Computed values

formula	system	method	remark	result
4H-SiC	Al-B pair (Al_Si–B_C), 4H polytype, charge +4, C3v symmetry, local vibrational mode: the highest of 2, mostly of atoms other than the defect's B, 2-fold degenerate, in a phonon gap	HSE06 at r²SCAN's lattice	its lab check passed, but had no case like this	harmonic wavenumber 690 cm^-1
amorphous InGaZnO4 surface with 6.9 OH groups per nm²	band of the Ga-O stretch of O bonded to Ga and Mo (mixed with the Mo-O stretch of O bonded to Ga and Mo; one mode per cell) at the reacting site after the step O-H* + MoO2Cl2 → O-MoO2Cl* + HCl, 1.2 nm² cell	rev-vdW-DF2	such values missed their lab check in r2SCAN+rVV10; one small patch, and a learned potential made the glass; the product may have lower forms; less sure, as it couples to atoms that were held	harmonic wavenumber 475 cm^-1
hydroxylated (101) face of α-cristobalite SiO2 with 4.9 OH nm⁻² present as single silanols	gain peak (mostly the scissor of CH2 bonded to two C; the higher in wavenumber of 2 such) in the infrared difference spectrum (after less before, reacting groups only, field normal to the surface, 20 cm-1 line width) of the step O-H* + Ir(EtCp)(cod) → O-Ir(cod)* + EtCpH (cod = 1,5-cyclooctadiene), 1.6 nm² cell	r²SCAN+rVV10	such values missed their lab check in r2SCAN+rVV10; the product may have lower forms	harmonic wavenumber 1504 cm^-1
Si(100)-(2×1), with one H on each dimer atom	band of the C-C stretch of CH bonded to two C (mixed with the bend of CH bonded to two C; the highest in wavenumber of 4 such; 2 modes per cell) at the reacting site after the step Si-H* + SiPh(OMe)3 → Si-SiPh(OMe)2* + MeOH, 1.2 nm² cell	r²SCAN+rVV10	the product may have lower forms	harmonic freq. (intensity-weighted avg.) 1621 cm^-1; harmonic wavenumber with deuterium substituted for hydrogen 1584 cm^-1